Calculated properties

r2SCAN+D3(BJ) gives Zn(Ta) in tantalum disulfide [R-3m] (25% Zn-doped) a unit-cell edge length a of 3.348 Å, a c of 35.55 Å, a mean distance between the dopant and its 6 nearest neighbours of 2.428 Å and a change in cell volume per atom of -1.937 %.